Computed values

When orthorhombic V$_{15}$Cr (Cmmm, #65) is calculated with r²SCAN, the V–Cr nearest-neighbor distance is 2.49 Å and the d$_{NN}$(V–V) is 2.53 Å.
We ran r²SCAN on hexagonal YZr$_{3}$ (P6$_{3}$/mmc, #194) and found that its ε$_{2}$^inter(3 eV) is 16 and its ε$_{2}$^inter(5 eV) is 6.2.
We ran r²SCAN on trigonal YZr$_{3}$Zn$_{8}$ (P3m1, #156) and found that its calculated E$_{g}$ is 0.00 eV.
We ran r²SCAN on InRuO4 (P2/c) and found that its average spin moment per Ru atom including induced moments is 2.76 μ_B.
We ran r²SCAN on orthorhombic Ca$_{2}$IrCuAl$_{4}$ (Amm2, #38) and found that its calcium 3d density of states at the Fermi energy per eV per calcium atom is 0.34, its iridium 5d density of states at the Fermi energy per eV per iridium atom is 0.35, its copper 3d density of states at the Fermi energy per eV per copper atom is 0.056 and its aluminum 3p density of states at the Fermi energy per eV per aluminum atom is 0.38.
We ran r²SCAN+rVV10 shifted to the HSE06 gap on hexagonal GdHI$_{2}$ (P6$_{3}$/mmc, #194) and found that its direct optical absorption onset E$_{onset}$ at 1 μm⁻¹ is 3.95 eV, its calculated E$_{onset}$ − E$_{g}$ is 0.25 eV, its direct optical absorption onset E$_{onset}$ at 10 μm⁻¹ is 4.57 eV, its coefficient of direct absorption for 589 nm light is 0.00 per μm and its limiting efficiency of a 0.5-micrometre-thick solar cell based on the direct absorption spectrum is 0.1 %.
We ran r²SCAN on orthorhombic Cu$_{6}$Zn$_{5}$Al (Cmmm, #65) and found that its mean Bader effective charge Q$_{B}$ of Cu is -0.38 e, its mean Bader effective charge Q$_{B}$ of Zn is 0.16 e and its mean Bader effective charge Q$_{B}$ of Al is 1.49 e.
We ran r²SCAN on monoclinic La$_{6}$C$_{2}$NF$_{3}$ (C2/m, #12) and found that its enthalpy of formation is -1.89 eV/atom.
We ran r²SCAN on Sr3ScRhO6 (R-3c) and found that its conduction-band effective mass is 6.00 m_e.
When tetragonal LaNiSn$_{3}$ (I4mm, #107) is calculated with r²SCAN, the shear modulus is 25.8 GPa, the Young's modulus is 69.3 GPa, the Poisson ratio is 0.35, the crystallographic density D$_{x}$ is 7.64 g/cm3, the hydrostatic bulk modulus is 74.7 GPa and the universal anisotropy index A^U is 0.60.
We ran r²SCAN on tetragonal Y$_{2}$NiPt$_{4}$Si$_{3}$ (P$\bar{4}$m2, #115) and found that its R(450 nm) is 40 %, its R(550 nm) is 50 %, its R(633 nm) is 51 % and its R(650 nm) is 53 %.
We ran r²SCAN on SrLa3Ag4 (P4/mmm) and found that its K$_{0}$ is 49 GPa.
When tetragonal MgIr$_{2}$Ga$_{2}$ (P4/mbm, #127) is calculated with r²SCAN, the enthalpy of formation is -0.50 eV/atom.
When monoclinic Ag$_{3}$IrBr$_{7}$ (Cm, #8) is calculated with r²SCAN+rVV10, the ⟨V$_{Bader}$⟩(Ag) is 21.9 Å^3, the ⟨V$_{Bader}$⟩(Ir) is 16.1 Å^3 and the ⟨V$_{Bader}$⟩(Br) is 31.3 Å^3.
When the 121Sb Mössbauer spectrum of Co5SbO8 (C2/c) is calculated with r²SCAN, the δ$_{IS}$ (Sb, rel. to InSb) is 6.79 mm/s, the signed quadrupole coupling constant (QCC) of Sb is 0.81 mm/s, the principal component of the electric field gradient at the antimony site is -1.85 ×10²¹ V/m² and the electric field gradient asymmetry η at the antimony nucleus is 0.80.
We ran r²SCAN on trigonal Zn$_{7}$GaAl$_{4}$ (P$\bar{3}$m1, #164) and found that its d$_{NN}$(Zn–Zn) is 2.67 Å, its Zn–Al nearest-neighbor distance is 2.73 Å and its Zn–Ga nearest-neighbor distance is 2.77 Å.
We ran r²SCAN on SrMg3(CO3)4 (R32) and found that its effective mass of conduction electrons within the a–b plane is 1.6 m_e and its conduction-band effective mass along c is 2.5 m_e.
We ran r²SCAN on rhombohedral K$_{2}$Zr(NH$_{2}$)$_{6}$ (R$\bar{3}$c, #167) and found that its shear modulus is 11.1 GPa, its Young's modulus is 28.9 GPa, its Poisson ratio is 0.30, its crystallographic density D$_{x}$ is 2.21 g/cm3, its hydrostatic bulk modulus is 24.2 GPa and its universal anisotropy index A^U is 0.27.
We ran r²SCAN+rVV10 on monoclinic Sc$_{3}$BrCl$_{7}$ (Cm, #8) and found that its plasma frequency is 1.48 eV, its root-mean-square Fermi velocity is 2.26 ×10⁵ m/s, its ρ$_{0λ}$ product is 52.6 ×10⁻¹⁶ Ω m², its ħω_p,min is 0.11 eV, its maximum plasma frequency is 1.85 eV and its ρλ product along the best axis is 34.9 ×10⁻¹⁶ Ω m².
We ran r²SCAN+rVV10 on triclinic C$_{8}$H$_{6}$N$_{4}$ (P$\bar{1}$, #2) and found that its C–H nearest-neighbor distance is 1.08 Å, its C–N nearest-neighbor distance is 1.15 Å and its d$_{NN}$(N–N) is 1.29 Å.
When Pd8AgAl2 (Immm) is calculated with r²SCAN, the volume is 15.2 Å³ per atom.
When InCSO3F3 (P-1) is calculated with r²SCAN+rVV10 shifted to the HSE06 gap, the index of refraction at 589 nm almost perpendicular to the ab-plane is 1.69, the index of refraction at 14° to the b-axis for a wavelength of 589 nm is 1.70 and the 589 nm refractive index along an indicatrix axis inclined at 23° to a is 1.73.
We ran r²SCAN on monoclinic Hf$_{5}$ZrC$_{4}$ (C2/m, #12) and found that its volume-normalized absorption cross section of a small nanosphere in water (400–700 nm) is 17 μm²/μm³ and its volume-normalized absorption cross section of a small nanosphere in water (700–1350 nm) is 6.4 μm²/μm³.
When rhombohedral ZnCrTi(PO$_{4}$)$_{3}$ (R3c, #161) is calculated with r²SCAN+U shifted to the HSE06 gap, the direct optical absorption onset E$_{onset}$ at 1 μm⁻¹ is 3.92 eV, the calculated E$_{onset}$ − E$_{g}$ is 0.13 eV, the direct optical absorption onset E$_{onset}$ at 10 μm⁻¹ is 4.38 eV, the coefficient of direct absorption for 589 nm light is 0.00 per μm and the limiting efficiency of a 0.5-micrometre-thick solar cell based on the direct absorption spectrum is 0.1 %.